Within DFT (PBEsol), GaAlIn₈As₁₀ (space group Cm) is found to have a ΔHf of -0.23 eV atom⁻¹.
BiScSr₂O₆ (space group P2₁/c) was studied in DFT (r2SCAN), where its ΔHf equals -2.68 eV atom⁻¹.